{"compound": "Cu3AsO4", "space_group": "I-42m", "system": "holes", "method": "HSE06+SOC", "600 K Seebeck coefficient when doped to 1e+18 carriers per cubic centimeter [μV K⁻¹]": -275, "600 K Seebeck coefficient when doped to 1e+19 carriers per cubic centimeter [μV K⁻¹]": -24, "600 K Seebeck coefficient when doped to 1e+20 carriers per cubic centimeter [μV K⁻¹]": 418, "600 K Seebeck coefficient when doped to 1e+21 carriers per cubic centimeter [μV K⁻¹]": 243}
{"compound": "sulvanite-type Cu3VSe4(100) on stannite Ag2ZnSnS4(001)", "method": "r²SCAN+rVV10", "ideal work of separation [J/m^2]": 0.75, "interfacial dipole shift [eV]": 0.55}